A Ga atom (bonded to 4 O at 1.79 to 1.89 Å) in amorphous InGaZnO4 quenched at 3 K/ps (defect-free, quenched sample 3) was studied in HSE06 on r²SCAN geometries (remark: such values missed their lab check; a learned potential made the glass), where its ⁷¹Ga quadrupole coupling constant (C_Q) equals -21.9 MHz.